Calculated properties

Task: estimate the DFT-r2SCAN result for Mo replacing Ru at the I2 fault, (0001) plane, in Ru [P63/mmc] (remark: not checked against measurements).
Answer: E_seg at the site nearest the fault plane, negative for binding -0.050 eV